{"formula": "CsCl-type InLa", "sg": "Pm-3m", "xc": "PET-MAD-S 1.6 (machine-learned potential)", "enthalpy of formation [eV atom⁻¹]": -0.60}